First-principles data

At the r2SCAN on HSE06 geometries level, Be on Al's site in α-Al2O3 in R-3c (charge +2, spin 3/2, about C3 symmetry, nucleus: Al with 6 O at 1.85 to 1.97 Å, 1.92 Å from the atom with the most spin, mean of 3 alike) (remark: the sign means little, as η is near 1) shows an e²qQ/h of ²⁷Al of -2.77 MHz. According to PBEsol on HSE06 geometries, the Ge_Al-C_N complex in wurtzite aluminium nitride in P63mc (charge -1, spin 1/2, about Cs symmetry, nucleus: Al with 4 N at 1.88 to 1.90 Å, 5.23 Å from the atom with the most spin, mean of 2 alike) (remark: this charge is never the stable one) has an e²qQ/h of ²⁷Al of 1.80 MHz and a Voronoi spin population of the atom of 0.004 electrons.